Calculated properties

Within DFT (r2SCAN), monoclinic ordered Pb2CdSe2.5S0.5 (C2/m, no. 12) is found to have an average nearest-neighbor distance around S (CN = 6) of 2.946 angstrom and an average nearest-neighbor distance around Se (CN = 6) of 3.011 angstrom.
Within DFT (r2SCAN), LaYTl2TeS3 (Pm) is found to have an average nearest-neighbor distance around S (CN = 6) of 3.118 angstrom and an average nearest-neighbor distance around Te (CN = 6) of 3.253 angstrom.
Within DFT (r2SCAN), monoclinic Pb6Se3S2 (C2/m, no. 12) is found to have an average nearest-neighbor distance around S (CN = 6) of 2.986 angstrom and an average nearest-neighbor distance around Se (CN = 6) of 3.049 angstrom.
orthorhombic ordered PbSnSeS0.5Te0.5 (Pmmm, no. 47) was studied in DFT (r2SCAN), where its average nearest-neighbor distance around S (CN = 6) equals 2.991 angstrom.
monoclinic ordered La3P2Se0.5S0.5 (C2/m, no. 12) was studied in DFT (r2SCAN), where its average nearest-neighbor distance around S (CN = 6) equals 3.067 angstrom and its average nearest-neighbor distance around Se (CN = 6) equals 3.106 angstrom.
orthorhombic Mg3SeS2 (Cmcm, no. 63) was studied in DFT (r2SCAN), where its average nearest-neighbor distance around S (CN = 6) equals 2.630 angstrom.
monoclinic Pb3SnSe3S (Cm, no. 8) was studied in DFT (r2SCAN), where its average nearest-neighbor distance around S (CN = 6) equals 2.999 angstrom and its average nearest-neighbor distance around Se (CN = 6) equals 3.073 angstrom.